With DFT (PBEsol), we obtain for Ca3Pd2 (space group R-3) a formation energy from the elements of -0.59 eV atom⁻¹.

Calculations on LiScS2 (space group R-3m) with HSE06 hybrid DFT yield a theoretical bandgap of 2.48 eV.

With r2SCAN meta-GGA, we obtain for Ca3RhGa3 (space group C2/m) an incompressibility of 51 GPa.

With HSE06 hybrid DFT, we obtain for Hg8Cd3RhTe8S4 (space group Cm) a theoretical bandgap of 0.55 eV.

Calculations on Sr2Ni5Cu12 (space group R-3m) with r2SCAN meta-GGA yield a magnetic moment per atom of 0.05 μB per atom.

With r2SCANh, we obtain for Ba15FeP48 (space group P1) an average volume per atom of 25.2 A^3/atom.

With r2SCAN+rVV10, we obtain for the (310) surface of La3GaO (space group Pm-3m) an E_surf of 1.13 J/m².

Calculations on hexagonal GaN with r2SCANh yield a formation energy from the elements of -0.68 eV atom⁻¹. Measurements on GaN (P63mc) find a formation enthalpy of -37.7 kcal/mol (N2 equilibrium pressure).

Calculations on Ru3Rh (space group P6_3/mmc) with r2SCAN meta-GGA yield a formation energy from the elements of 0.01 eV atom⁻¹.

Calculations on ordered AcTe0.5Se0.5 (space group R-3m) with r2SCAN+rVV10 yield an incompressibility of 62 GPa.

Calculations on Au2GaBS4 (space group I-4) with HSE06 hybrid DFT yield a magnetic moment per atom of 0.00 μB per atom.

Calculations on Zr5Pb3Sn (space group P6_3/mcm) with r2SCAN meta-GGA yield an average volume per atom of 23.1 A^3/atom.

Calculations on wurtzite MgSe (space group P6_3mc) with G0W0 with spin-orbit coupling yield a theoretical bandgap of 4.46 eV. Experiment gives MgSe (zinc blende, F-43m) a band gap of 4.05 eV (300 K).

With r2SCAN+rVV10, we obtain for a neutral Bi vacancy (V_{Bi}) in BiInS2 (space group R-3m) a total magnetic moment change ΔM upon vacancy formation of 0.00 μB.

With r2SCAN meta-GGA, we obtain for SrRh2 (space group Fd-3m) a volumetric mass density of 8.56 g/cm^3, a formation energy with respect to competing phases of -56 meV per atom, a cohesive energy of 4.50 eV atom⁻¹ and a N(EF) of 0.78 per eV per atom. Experimentally, it has a density of 8.605 g/cm³ (Cu2Mg type (C15)).

Calculations on Ca2Pd2Al (space group C2/c) with r2SCAN+rVV10 yield a formation energy from the elements of -0.77 eV atom⁻¹.

Calculations on BiMoO4 (space group P21/c) with HSE06 hybrid DFT yield a theoretical smallest direct gap of 1.39 eV.

Calculations on Ag16CuBe7Ge8S32 (space group I-4) with r2SCAN meta-GGA (remark: the magnetic order is undecided) yield a magnetic moment per atom of 0.00 μB per atom.

Calculations on Sb2PSe2 (space group C2/m) with r2SCAN+D4 yield a formation energy from the elements of -0.16 eV atom⁻¹.

Calculations on Nb4ReAl3 (space group I4/mcm) with r2SCAN meta-GGA yield a formation energy from the elements of -0.32 eV atom⁻¹.

Calculations on sillenite-type Bi12GaO20 with r2SCAN meta-GGA yield a magnetic moment per atom of 0.00 μB per atom.

Calculations on ordered W0.125Mo0.875 (space group P4/mmm) with r2SCAN meta-GGA yield a formation energy from the elements of 0.00 eV atom⁻¹.

Calculations on HoGeSi (space group Cmcm) with r2SCAN meta-GGA yield a volumetric mass density of 7.21 g/cm^3, a formation energy with respect to competing phases of 57 meV per atom and a N(EF) of 0.39 per eV per atom.

Calculations on a neutral O vacancy (V_{O}) in RuNbO4 (space group I4_1md) (at the O-rich extreme) with r2SCAN meta-GGA yield an E_form of 4.31 eV.